| Compound | System | Functional | Remark | in-plane IR intensity per cell (x + y) [km/mol] |
|---|---|---|---|---|
| Si(110) with adsorbed H covering the rest of the surface | band of the umbrella of SiH3 bonded to Ge (one mode per cell) at the reacting site after the step SiH4(g) → SiH3* + H* (at two bonded surface atoms (bare Ge and bare Ge)), simulation cell of 1.3 nm² | DFT (PBEsol) | not checked against measurements; the product may have lower forms; rough, from few k-points | 160 |